{"formula": "CdRb4Si2O7", "sg": "P-1, #2", "xc": "DFT-r2SCAN", "average Bader volume of Rb [Å^3]": 26.4, "average Bader volume of Cd [Å^3]": 21.1, "average Bader volume of Si [Å^3]": 2.9, "average Bader volume of O [Å^3]": 18.4}
{"formula": "Sr2Na4SiP4", "sg": "Cc, #9", "xc": "DFT-r2SCAN", "average Bader volume of Na [Å^3]": 11.0, "average Bader volume of Sr [Å^3]": 19.7, "average Bader volume of Si [Å^3]": 10.2, "average Bader volume of P [Å^3]": 43.4}
{"formula": "ScRhIrGa", "sg": "F-43m", "xc": "DFT-r2SCAN", "average Bader volume of Sc [Å^3]": 9.0, "average Bader volume of Rh [Å^3]": 17.7, "average Bader volume of Ir [Å^3]": 21.0, "average Bader volume of Ga [Å^3]": 11.9}
{"formula": "InZn3Pd4La2", "sg": "P-4m2, #115", "xc": "DFT-r2SCAN", "average Bader volume of La [Å^3]": 22.5, "average Bader volume of Pd [Å^3]": 22.3, "average Bader volume of Zn [Å^3]": 15.4, "average Bader volume of In [Å^3]": 20.5}
{"formula": "Sr3LaPd8", "sg": "R3m", "xc": "DFT-r2SCAN", "average Bader volume of Sr [Å^3]": 17.6, "average Bader volume of La [Å^3]": 21.6, "average Bader volume of Pd [Å^3]": 20.9}
{"formula": "Os2NiNa3O9", "sg": "P-3m1, #164", "xc": "r2SCAN+U", "average Bader volume of Na [Å^3]": 8.5, "average Bader volume of Ni [Å^3]": 8.1, "average Bader volume of Os [Å^3]": 9.5, "average Bader volume of O [Å^3]": 13.0}
{"formula": "La5Si2C2", "sg": "Pbam, #55", "xc": "DFT-r2SCAN", "average Bader volume of La [Å^3]": 25.3, "average Bader volume of Si [Å^3]": 35.2, "average Bader volume of C [Å^3]": 16.1}
{"formula": "Ba", "sg": "Fddd, #70", "xc": "DFT-r2SCAN", "average Bader volume of Ba [Å^3]": 65.7}
{"formula": "Mg5YSr4", "sg": "P4/mmm, #123", "xc": "DFT-r2SCAN", "average Bader volume of Sr [Å^3]": 25.4, "average Bader volume of Y [Å^3]": 26.8, "average Bader volume of Mg [Å^3]": 43.9}
{"formula": "ThRb2F7", "sg": "C2/c, #15", "xc": "DFT-r2SCAN", "average Bader volume of Rb [Å^3]": 24.3, "average Bader volume of Th [Å^3]": 16.4, "average Bader volume of F [Å^3]": 14.7}
{"formula": "InRhHf4", "sg": "P4/mmm, #123", "xc": "DFT-r2SCAN", "average Bader volume of Hf [Å^3]": 18.5, "average Bader volume of Rh [Å^3]": 22.4, "average Bader volume of In [Å^3]": 25.9}
{"formula": "Sr2CdZn4Sn3", "sg": "P-4m2", "xc": "DFT-r2SCAN", "average Bader volume of Sr [Å^3]": 20.4, "average Bader volume of Cd [Å^3]": 25.0, "average Bader volume of Zn [Å^3]": 19.7, "average Bader volume of Sn [Å^3]": 30.8}
{"formula": "C18N2S2Br2F10", "sg": "P2_1/c, #14", "xc": "r2SCAN+rVV10", "average Bader volume of C [Å^3]": 8.5, "average Bader volume of N [Å^3]": 15.1, "average Bader volume of S [Å^3]": 25.1, "average Bader volume of Br [Å^3]": 34.5, "average Bader volume of F [Å^3]": 15.0}
{"formula": "HgAgRb2", "sg": "P2_1/m, #11", "xc": "DFT-r2SCAN", "average Bader volume of Rb [Å^3]": 35.9, "average Bader volume of Ag [Å^3]": 47.0, "average Bader volume of Hg [Å^3]": 48.3}
{"formula": "Ir2Zr2Mg", "sg": "P4/mbm, #127", "xc": "DFT-r2SCAN", "average Bader volume of Mg [Å^3]": 8.3, "average Bader volume of Zr [Å^3]": 13.7, "average Bader volume of Ir [Å^3]": 29.6}
{"formula": "AuPdSrGe2", "sg": "I-4m2, #119", "xc": "DFT-r2SCAN", "average Bader volume of Sr [Å^3]": 18.4, "average Bader volume of Pd [Å^3]": 21.0, "average Bader volume of Au [Å^3]": 23.9, "average Bader volume of Ge [Å^3]": 19.8}
{"formula": "Ga4IrMg", "sg": "Pmma, #51", "xc": "DFT-r2SCAN", "average Bader volume of Mg [Å^3]": 7.0, "average Bader volume of Ir [Å^3]": 23.4, "average Bader volume of Ga [Å^3]": 18.1}
{"formula": "MnMg4O5", "sg": "C2/m, #12", "xc": "r2SCAN+U", "average Bader volume of Mg [Å^3]": 4.5, "average Bader volume of Mn [Å^3]": 9.2, "average Bader volume of O [Å^3]": 13.9}
{"formula": "Au4Rb6F", "sg": "P4/mnc, #128", "xc": "DFT-r2SCAN", "average Bader volume of Rb [Å^3]": 31.1, "average Bader volume of Au [Å^3]": 46.6, "average Bader volume of F [Å^3]": 17.6}
{"formula": "Na4P2S6", "sg": "C2/m, #12", "xc": "DFT-r2SCAN", "average Bader volume of Na [Å^3]": 9.5, "average Bader volume of P [Å^3]": 11.1, "average Bader volume of S [Å^3]": 35.0}
{"formula": "In2CaAs2", "sg": "R-3m, #166", "xc": "r2SCAN+rVV10", "average Bader volume of Ca [Å^3]": 14.2, "average Bader volume of In [Å^3]": 26.0, "average Bader volume of As [Å^3]": 33.1}
{"formula": "PtBa4O", "sg": "Cmcm, #63", "xc": "DFT-r2SCAN", "average Bader volume of Ba [Å^3]": 50.6, "average Bader volume of Pt [Å^3]": 47.1, "average Bader volume of O [Å^3]": 20.7}
{"formula": "Fr2TlEuF6", "sg": "Fm-3m", "xc": "DFT-r2SCAN", "average Bader volume of Fr [Å^3]": 42.3, "average Bader volume of Tl [Å^3]": 27.6, "average Bader volume of Eu [Å^3]": 15.0, "average Bader volume of F [Å^3]": 17.8}
{"formula": "V2CaCs2O7", "sg": "P2_1/c, #14", "xc": "DFT-r2SCAN", "average Bader volume of Cs [Å^3]": 34.6, "average Bader volume of Ca [Å^3]": 12.3, "average Bader volume of V [Å^3]": 7.4, "average Bader volume of O [Å^3]": 17.7}
{"formula": "CaAgSn3", "sg": "Cmmm", "xc": "DFT-r2SCAN", "average Bader volume of Ca [Å^3]": 16.6, "average Bader volume of Ag [Å^3]": 24.9, "average Bader volume of Sn [Å^3]": 31.5}
{"formula": "Bi4MnS7", "sg": "C2/m", "xc": "r2SCAN+rVV10", "average Bader volume of Bi [Å^3]": 22.0, "average Bader volume of Mn [Å^3]": 12.0, "average Bader volume of S [Å^3]": 27.1}
{"formula": "BiSrO3", "sg": "R3, #146", "xc": "DFT-r2SCAN", "average Bader volume of Sr [Å^3]": 17.5, "average Bader volume of Bi [Å^3]": 16.4, "average Bader volume of O [Å^3]": 16.1}
{"formula": "GaNi4Ca2Ge3", "sg": "P-4m2, #115", "xc": "DFT-r2SCAN", "average Bader volume of Ca [Å^3]": 13.0, "average Bader volume of Ni [Å^3]": 15.5, "average Bader volume of Ga [Å^3]": 16.1, "average Bader volume of Ge [Å^3]": 19.1}
{"formula": "Cu2Pd2Sr3Ge4", "sg": "Immm, #71", "xc": "DFT-r2SCAN", "average Bader volume of Sr [Å^3]": 19.1, "average Bader volume of Pd [Å^3]": 20.7, "average Bader volume of Cu [Å^3]": 21.2, "average Bader volume of Ge [Å^3]": 24.1}
{"formula": "GaPtFe2", "sg": "P4/mmm, #123", "xc": "DFT-r2SCAN", "average Bader volume of Fe [Å^3]": 11.2, "average Bader volume of Pt [Å^3]": 19.4, "average Bader volume of Ga [Å^3]": 11.9}
{"formula": "Hg3Tl2Se4", "sg": "C2/c, #15", "xc": "r2SCAN+rVV10", "average Bader volume of Tl [Å^3]": 29.1, "average Bader volume of Hg [Å^3]": 24.7, "average Bader volume of Se [Å^3]": 29.3}
{"formula": "Gd2GeCl2", "sg": "P-3m1, #164", "xc": "r2SCAN+rVV10", "average Bader volume of Gd [Å^3]": 18.3, "average Bader volume of Ge [Å^3]": 32.9, "average Bader volume of Cl [Å^3]": 31.9}